(101) surface of α-cristobalite SiO$_{2}$ with 4.9 fluorine atoms per square nanometer, etch step (*O)SiF3 + HF(g) + NH3(g) → *OH + NH3(g) + SiF4(g) (HF breaking the last Si-O back bond, with NH3 as the proton's relay; once the site has reacted with 2 HF), cell area 1.63 nm² | r²SCAN+rVV10 (remark: the saddle covers only a later part of the step; charges from the smooth valence density) | q$_{Bader}$(reacting Si) at the TS: 3.29 e | q$_{Bader}$(reacting O) at the TS: -1.51 e | q$_{Bader}$(reacting F) at the TS: -0.83 e | q$_{Bader}$(reacting N) at the TS: -1.32 e
amorphous Si$_{3}$N$_{4}$ surface with 4.3 NH$_{2}$ nm⁻² and 4.3 NH nm⁻², reaction [C4H11N]* + MoO2Cl2 → [C4H11N]·MoO2Cl2 at a full inhibitor layer of butylamine (bound by BuNH2 → C4H11N*; 1.7 per nm²), less one molecule per cell,, surface cell area 1.16 nm² | r²SCAN+rVV10 (remark: one patch of a glass that a learned potential made; the reference layer relaxed to a lower form; the slab has a lower form) | Bader partial charge on the reacting Si atom in the transition-state structure: 3.09 e | Bader partial charge on the reacting N atom in the transition-state structure: -1.27 e | Bader partial charge on the reacting Mo atom in the transition-state structure: 2.46 e